Calculated properties

Sc2GeSe4 (space group Fd-3m, #227), point defect Sb_Se / the study of a defect (r2SCAN+rVV10, against HSE06's band edges) / defect formation energy E_f (EF at midgap, most favorable chemical potentials) 1.32 eV
W23PdN48 (space group C222, #21) / HSE06 / calculated VBM–CBM gap 0.56 eV
(103) MgAg2SiSe4 surface (space group I-42m, #121) / r2SCAN / surface energy σ 0.39 J m⁻²
(001) VSCl surface (space group Pmmn, #59) / r2SCAN+D4 / valence band maximum below the vacuum level 6.33 eV